Formula & Space group & System & Method & Remark & Work function [eV] \\
\hline
CuMgAs(10$\bar{1}$0) surface & P6$_3$mc, #186 & 10.6 Å film & vdW-DF & doubtful & 4.44 \\
CuFe$_4$Hf$_5$(1 1 0) surface & P4/mmm, #123 & 8.7 Å film & GGA-PBEsol & - & 4.27 \\
In$_4$Eu & - & thin film exposing the (110) face, about 9 Å thick, with Sn for the outermost In & GGA-PBEsol & - & 3.78 \\
Pd$_2$LaBaP$_2$(11$\bar{2}$0) surface & P$\bar{3}$m1, #164 & 4.2 Å film & GGA-PBEsol & - & 3.44 \\
Sc$_5$GeTe$_4$(1 0 0) surface & I4/m, #87 & 9.1 Å film & HSE06 & - & 3.17 \\
ZnIrLa(11$\bar{2}$0) surface & P$\bar{6}$m2, #187 & 6.5 Å film & GGA-PBEsol & - & 3.52 \\
Ni$_2$Pt$_4$CoFe(1 0 0) surface & I4/mmm, #139 & 7.6 Å film & GGA-PBEsol & - & 5.27 \\
Sc$_2$AsS(11$\bar{2}$0) surface & R$\bar{3}$m, #166 & 13.1 Å film & optB86b-vdW & - & 3.67 \\